Computed values

With HSE06 hybrid DFT, we obtain for Al4As2NP (space group #111) ((001) biaxial strain, ε = -2%) a calculated minimum direct band gap of 0.458 eV, a strain energy per atom of 7.498 meV/atom and an average in-plane stress (σxx + σyy)/2 (tensile > 0) of -3.344 GPa. Calculations on ZnSc2SnN4 (space group I-4) with mBEEF yield a calculated minimum direct band gap of 2.914 eV. With rev-vdW-DF2, we obtain for MgSe5Te2Zn6 (space group #160) a calculated minimum direct band gap of 0.198 eV. With r2SCAN+D3(BJ)-ATM, we obtain for SbSeBr (space group P21/m) a calculated minimum direct band gap of 1.216 eV. In the lab, unstrained CSi (cubic, F-43m) shows a smallest direct gap of 6.0 eV (300 K). Calculations on CSi (space group #44) ((100) biaxial strain, ε = +0.8%) with DFT (PBEsol) yield a calculated minimum direct band gap of 1.530 eV. Calculations on GaNaS2 (space group #164) (fixed NaAlS2 cell) with DFT (PBEsol) yield a calculated minimum direct band gap of 1.956 eV. With HSE06 hybrid DFT, we obtain for AgBaBiS3 (space group #11) a calculated minimum direct band gap of 1.927 eV. Calculations on Pb2CdS3 (space group Cmcm) with r2SCAN meta-GGA yield a calculated minimum direct band gap of 1.248 eV. With HSE06 hybrid DFT, we obtain for Cd2Mg5Se7 (space group #160) a calculated minimum direct band gap of 2.610 eV. In experiments on N4Zr3 (cubic (c-N4Zr3), I-43d), the band gap is 1.6 eV. With LDA (VWN), we obtain for N4Zr3 (space group #12) a calculated minimum direct band gap of 0.821 eV. Calculations on Al3Ga2P3Sb2 (space group #160) with B3LYP yield a calculated minimum direct band gap of 0.908 eV. Calculations on BiF6Tl (space group #148) ((10-10) biaxial strain, ε = +2.4%) with HSE06 hybrid DFT yield a calculated minimum direct band gap of 4.272 eV. Calculations on ordered In0.5Ga0.5S (space group #160) (under biaxial strain of -3% in the (0001) plane, other dimensions fixed) with HSE06+D3(BJ) yield a calculated minimum direct band gap of 2.594 eV. With HSE06 hybrid DFT, we obtain for Mg2ZnO3 (space group I4/mmm) (+2.4% uniaxial strain along [110]) a calculated minimum direct band gap of 5.051 eV. With DFT-LDA, we obtain for Pb4S5Zn (space group #166) (remark: doubtful: the gap is so narrow that the bands may be crossed or inverted) a calculated minimum direct band gap of 0.272 eV. With WC, we obtain for Cd3SSe2 (space group #156) a calculated minimum direct band gap of 0.498 eV. Calculations on Al2Se2Te (space group I41md) (-3% uniaxial strain along [100]) with PBE0 yield a calculated minimum direct band gap of 3.964 eV. With HSE06+D3, we obtain for BrHIY (space group #186) (+2% [0001] uniaxial strain) a calculated minimum direct band gap of 4.288 eV, a strain energy per atom of 0.346 meV/atom and a tension-positive uniaxial stress of 0.283 GPa. With HSE06 hybrid DFT, we obtain for FLaTe (space group #166) a calculated minimum direct band gap of 2.179 eV. In experiments on In2S3 (β, tetragonal, spinel type, I41/amd), the smallest direct gap is 2.03 eV. Calculations on In2S3 (space group R-3c) with HSE06 hybrid DFT yield a calculated minimum direct band gap of 1.687 eV. Calculations on AlNaP2S3Se3 (space group #1) with DFT-LDA yield a calculated minimum direct band gap of 2.288 eV. With HSE06 hybrid DFT, we obtain for Ag2F6Pt (space group #148) (remark: doubtful: it relaxed to a cell whose proportions differ from the given one's by over 8%) a calculated minimum direct band gap of 4.537 eV and an orientationally averaged effective hole mass (harmonic average) of 5.336 m₀. Calculations on Mg3Se7Zn4 (space group #146) with HSE06 hybrid DFT yield a calculated minimum direct band gap of 2.859 eV. With r2SCAN+rVV10, we obtain for C2O4Pb (space group #15) (fixed SnC2O4 cell) a calculated minimum direct band gap of 3.350 eV.